DFT results

InNiSc2 (P4/mmm, no. 123)
functional: PBEsol
density of states N(E) averaged over approximately E_F ± 0.2 eV: 0.670 states/eV per atom
mean Fermi speed: 4.026 10⁵ m/s

half-Heusler PdMgSb, (110) slab, 11.1 Å thin film
functional: r2SCAN
density of states N(E) averaged over approximately E_F ± 0.2 eV: 0.375 states/eV per atom

InZn2Sr (R3m, no. 160), (11-20) slab, 4.4 Å thin film
functional: r2SCAN
density of states N(E) averaged over approximately E_F ± 0.2 eV: 0.853 states/eV per atom

Ni2Ti (P6_3/mmc, no. 194), (10-10) slab, 4.1 Å thin film
functional: r2SCAN
density of states N(E) averaged over approximately E_F ± 0.2 eV: 1.351 states/eV per atom

V4N2PAs (P-6m2)
functional: HSE06
density of states N(E) averaged over approximately E_F ± 0.2 eV: 0.466 states/eV per atom

TaH2, (111) thin film, with a thickness of about 10 Å
functional: r2SCAN
remark: doubtful: the average over energy may be far from the value at the Fermi level itself, and can even change the other way
density of states N(E) averaged over approximately E_F ± 0.2 eV: 0.443 states/eV per atom

Pu (Fddd, no. 70), (010) slab, 6.9 Å thin film
functional: HSE06
density of states N(E) averaged over approximately E_F ± 0.2 eV: 1.275 states/eV per atom

AgIrGe2 (Pmn2_1, no. 31)
functional: optB88-vdW
density of states N(E) averaged over approximately E_F ± 0.2 eV: 0.334 states/eV per atom

Zr4NbZn5 (P4/mmm), (110) surface, 9.5 Å film
functional: r2SCAN
density of states N(E) averaged over approximately E_F ± 0.2 eV: 0.758 states/eV per atom

Mg3Si2, (100) thin film, approx. thickness 8 Å, In instead of the outermost Mg
functional: PBEsol
density of states N(E) averaged over approximately E_F ± 0.2 eV: 0.346 states/eV per atom

Ga3FeNb2 (P6_3/mmc, no. 194), (10-10) slab, 13.1 Å thin film
functional: PBEsol
density of states N(E) averaged over approximately E_F ± 0.2 eV: 0.641 states/eV per atom
DOS spin polarization near E_F: -9.28 %
max. atomic spin moment m_s: 1.274 μB

TaPt (P4/mmm), (110) surface, 5.9 Å film
functional: r2SCAN+SOC
density of states N(E) averaged over approximately E_F ± 0.2 eV: 0.762 states/eV per atom

CaAgCuSi2, (100) film, about 8 Å thick, with Pd for the outermost Ag
functional: PBEsol
density of states N(E) averaged over approximately E_F ± 0.2 eV: 0.511 states/eV per atom

Ni3V (Pmmn, no. 59), (100) slab, 6.1 Å thin film
functional: LDA
density of states N(E) averaged over approximately E_F ± 0.2 eV: 0.682 states/eV per atom

GaNiRuMg (F-43m, no. 216), (110) slab, 8.4 Å thin film
functional: r2SCAN+rVV10
remark: doubtful
density of states N(E) averaged over approximately E_F ± 0.2 eV: 0.716 states/eV per atom

Al3Sc5 (I4/mmm, no. 139), (100) slab, 8.7 Å thin film
functional: HSE06
density of states N(E) averaged over approximately E_F ± 0.2 eV: 0.819 states/eV per atom

Cu8Si (I4/mmm)
functional: SOGGA
density of states N(E) averaged over approximately E_F ± 0.2 eV: 0.291 states/eV per atom

Ga6NiCo5 (Cmmm, no. 65), (010) slab, 18.1 Å thin film
functional: HSE06
density of states N(E) averaged over approximately E_F ± 0.2 eV: 0.191 states/eV per atom
DOS spin polarization near E_F: 24.41 %
max. atomic spin moment m_s: 1.760 μB

Mo2Y2Ge2C, (100) thin film, about 9 Å thick, orientation given in the ordered crystal's axes, with niobium in place of the outermost molybdenum
functional: LDA
density of states N(E) averaged over approximately E_F ± 0.2 eV: 0.677 states/eV per atom

ZnPt2ScSr (I-4m2, no. 119)
functional: HSE12s
density of states N(E) averaged over approximately E_F ± 0.2 eV: 0.420 states/eV per atom

Cu6La2Sr, (10-10) thin film, approximately 13 Å in thickness, {11-20}-oriented in the parent hexagonal frame, nickel in place of the outermost copper
functional: WC
density of states N(E) averaged over approximately E_F ± 0.2 eV: 0.452 states/eV per atom

TlDySe2 (R-3m, no. 166)
functional: PBEsol+SOC
density of states N(E) averaged over approximately E_F ± 0.2 eV: 1.797 states/eV per atom
max. atomic spin moment m_s: 4.622 μB
maximum absolute local orbital moment: 2.979 μB

AuPt2Ru (R-3m, no. 166), (11-20) slab, 4.1 Å thin film
functional: SOGGA
density of states N(E) averaged over approximately E_F ± 0.2 eV: 1.517 states/eV per atom

Ga2Co3Mn (Cmmm, no. 65), (010) slab, 5.9 Å thin film
functional: r2SCAN
density of states N(E) averaged over approximately E_F ± 0.2 eV: 0.498 states/eV per atom
DOS spin polarization near E_F: -4.88 %
max. atomic spin moment m_s: 3.128 μB

Al3Ni3Co (Imm2, no. 44)
functional: r2SCAN
density of states N(E) averaged over approximately E_F ± 0.2 eV: 0.604 states/eV per atom
DOS spin polarization near E_F: -24.65 %
max. atomic spin moment m_s: 1.626 μB

Ru3B (Cmcm), (110) surface, 10.6 Å film
functional: optB88-vdW
density of states N(E) averaged over approximately E_F ± 0.2 eV: 0.955 states/eV per atom

ScAuAg, (110) film, about 7 Å thick, with Cd for the outermost Ag
functional: WC
density of states N(E) averaged over approximately E_F ± 0.2 eV: 0.517 states/eV per atom

MoNbGe4 (C2/m, no. 12), (100) slab, 12.5 Å thin film
functional: PBEsol
density of states N(E) averaged over approximately E_F ± 0.2 eV: 0.604 states/eV per atom

V2ZrB2 (I4/mmm, no. 139), (100) slab, 8.5 Å thin film
functional: r2SCAN
density of states N(E) averaged over approximately E_F ± 0.2 eV: 0.774 states/eV per atom

Mg3Y3CuSi2 (P-62m)
functional: PBEsol
density of states N(E) averaged over approximately E_F ± 0.2 eV: 0.300 states/eV per atom
Hill-averaged shear modulus G_H: 53.64 GPa
aggregate Young's modulus Y (VRH): 129.8 GPa
elastic stiffness coefficient c11: 136.2 GPa
elastic stiffness coefficient c12: 29.36 GPa
elastic stiffness coefficient c13: 56.92 GPa

Y3Au2Zn3, (010) film, about 10 Å thick (on the ordered crystal's own axes)
functional: BEEF-vdW
density of states N(E) averaged over approximately E_F ± 0.2 eV: 0.920 states/eV per atom

GaRhSr (P4/nmm, no. 129)
functional: LDA
density of states N(E) averaged over approximately E_F ± 0.2 eV: 0.299 states/eV per atom